We ran AM05 on Ba3SnS4 in Pmm2 and found that its calculated smallest direct gap is 1.032 eV.